DFT results

r2SCAN meta-GGA run on In1 Rh6 Zr5 in Immm, orthorhombic finished: mean interband ε2 from 800 to 2500 nm = 37
r2SCAN meta-GGA run on Sc5GaAl4 in P4/mmm finished: mean Bader basin volume (Sc) = 12.5 Å³, mean Bader basin volume (Ga) = 25.3 Å³, mean Bader basin volume (Al) = 25.6 Å³
r2SCAN meta-GGA run on Cr6 Ge6 Sc1 in Amm2, orthorhombic finished: volume = 15.2 Å³ per atom
r2SCAN+rVV10 run on C2H8ClNS in P21/c, monoclinic finished: electron mass (at 4° from c) = 1.3 m_e, electron mass (along b) = 3.0 m_e, electron mass (at 4° from the normal to the bc plane) = 5.0 m_e